{"formula": "Zn2OSe", "sg": "I-42d", "xc": "Boltzmann equation in r2SCAN", "wave-like tunneling fraction of the lattice thermal conductivity at 300 K from the Boltzmann transport equation with r2SCAN [%]": 1.43, "lattice thermal conductivity anisotropy ratio κ_max/κ_min at 300 K (BTE, r2SCAN)": 1.13, "minimum principal component of κph(300 K) from the BTE at the r²SCAN level [W/m-K]": 10.82, "⟨Γ/ω⟩ (phonon BTE, r2SCAN, 300 K) [%]": 1.04, "directionally averaged lattice contribution to the thermal conductivity at 300 K (DFT, r2SCAN) [W/m-K]": 11.3}
{"formula": "Ti6Ge3As2", "sg": "Ibam", "xc": "phonons alone in r2SCAN, at 300 K", "electronic mean free path ℓ at T = 300 K from r²SCAN, with any spin–orbit coupling correction included [nm]": 2.1, "ρph(300 K) from r2SCAN with any SOC correction [μΩ·cm]": 159.05}
{"formula": "ordered ZnTe0.5S0.5", "sg": "Cm", "xc": "r2SCAN+rVV10", "crystal density [g/cm^3]": 5.15, "decomposition energy (negative if stable) [meV/atom]": 48, "atomisation energy per atom [eV per atom]": 2.94}
{"formula": "MgHfBr6", "sg": "R3", "xc": "r2SCAN+U", "V/N [Å³/atom]": 31.7}
{"formula": "CdAl4As4Se", "sg": "Cm", "xc": "HSE06 hybrid DFT", "calculated Eg (direct) [eV]": 2.50}
{"formula": "BaCrP2O7", "sg": "P-1", "xc": "r2SCAN+U", "crystal density [g/cm^3]": 4.15, "decomposition energy (negative if stable) [meV/atom]": 1}
{"formula": "Ba3MgTaNbO9", "sg": "P3m1", "case": "(11-21) surface plane", "xc": "r2SCAN meta-GGA", "E_surf [J m-2]": 1.19}
{"formula": "Ga2GeO5", "sg": "P-1", "case": "temperature: 300", "xc": "r2SCAN meta-GGA", "maximum directional lattice thermal conductivity at 300 K from the Boltzmann transport equation with r2SCAN [W/m-K]": 11.46, "κL (avg., isotopically pure, 300 K, r2SCAN-BTE) [W/m-K]": 9.70, "four-phonon contribution to the total scattering rate of heat-carrying phonons at 300 K (BTE, r2SCAN) [%]": 3.6, "Λ50 at 300 K (phonon BTE, r2SCAN) [nm]": 94.3, "r2SCAN-BTE κl ∥ a at 300 K [W/m-K]": 8.34, "component of the lattice thermal conductivity tensor along b at 300 K (DFT-r2SCAN, BTE) [W/m-K]": 10.45}
{"formula": "Bi2InS4", "sg": "R-3m", "xc": "r2SCAN+rVV10", "Ep,mid/Ep,max of the three principal plasma energies": 1, "fraction of incident solar radiation absorbed by a flat surface [%]": 61, "T_vis (daylight, 10 nm thick film) [%]": 40, "Q_LSP (−ε′/ε″) at 1550 nm": 0.00, "1550 nm reflectivity [%]": 54, "reflectance difference between polarizations at 1550 nm [points]": 1}
{"formula": "Bi2MnScO6", "sg": "P-1", "case": "(010) surface plane", "xc": "r2SCAN meta-GGA", "E_surf [J m-2]": 0.79}
{"formula": "Ba3Ge2As4", "sg": "P21/c", "xc": "DD-r2SCANH with spin-orbit coupling", "offset of the lowest direct gap above the band gap computed with DD-r²SCANH [eV]": 0.11}
{"formula": "cesium auride oxide", "sg": "P6_3/mmc", "xc": "r2SCAN meta-GGA", "net magnetic moment μ [Bohr magnetons per atom]": 0.00}
{"formula": "TiGe", "sg": "Pnma", "xc": "r2SCAN meta-GGA", "bulk modulus [GPa]": 136}
{"formula": "YRhGa3Ge", "sg": "I4/mmm", "case": "(118) surface plane", "xc": "r2SCAN meta-GGA", "remark": "perhaps lowered by a distortion", "E_surf [J m-2]": 0.77}
{"formula": "DyFe5B2", "sg": "Immm", "case": "(130) surface plane", "xc": "r2SCAN meta-GGA", "E_surf [J m-2]": 2.48}
{"formula": "Cu2WO5", "sg": "C2/m", "xc": "r2SCAN meta-GGA", "heat of formation [eV per atom]": -1.47}
{"formula": "Nd5CuBi3", "sg": "P6_3/mcm", "xc": "r2SCAN meta-GGA", "width of the photon-energy interval showing hyperbolic behaviour [eV]": 0.00, "CIE 1976 a,b chroma": 1, "CIELAB L*": 71.7, "a*": -1, "yellowness (b*)": 0.0, "minimum plasma frequency over polarization directions [eV]": 1.70}
{"formula": "SrCa2P2", "sg": "P-3m1", "xc": "HSE06 hybrid DFT", "V/N [Å³/atom]": 28.6}
{"formula": "spinel magnesium scandium sulfide", "case": "(310) surface plane", "xc": "r2SCAN meta-GGA", "E_surf [J m-2]": 0.78}
{"formula": "CaPtGe", "sg": "Pnma", "xc": "r2SCAN meta-GGA", "heat of formation [eV per atom]": -0.99}
{"formula": "Sc12Co6Al", "sg": "Im-3", "xc": "r2SCAN meta-GGA", "G [GPa]": 41, "Young's modulus of elasticity [GPa]": 104}
{"formula": "thallium gallium diselenide", "sg": "I4/mcm", "case": "(110) surface plane", "xc": "r2SCAN+rVV10", "E_surf [J m-2]": 0.29}
{"formula": "Th5Ge4Se", "sg": "Immm", "xc": "Eliashberg theory (on r2SCAN's linear response, with PBEsol's spin-orbit correction)", "Sommerfeld constant from r2SCAN with any spin-orbit coupling correction included [mJ/(mol K²)]": 12.74, "superconducting transition temperature from anisotropic Eliashberg theory in r2SCAN, including any correction for spin-orbit coupling [K]": 0.0, "electron-phonon coupling strength": 0.27, "superconducting Tc within the isotropic approximation to Eliashberg theory [K]": 0.0, "r2SCAN λ⟨ω²⟩ with spin-orbit correction where applied [meV²]": 68, "ω_log (r2SCAN, with any SOC correction) [meV]": 13.9}
{"formula": "MgTiN2", "sg": "R-3m", "xc": "HSEsol", "heat of formation [eV per atom]": -1.57}